Computed values

Pd2TeSeS2 (P1), ordering with P1 symmetry, 44% of pairs unlike by TM (remark: doubtful: it includes the strain energy of another functional's geometry) -> total energy with respect to the P21-ordered phase -9.215 meV atom⁻¹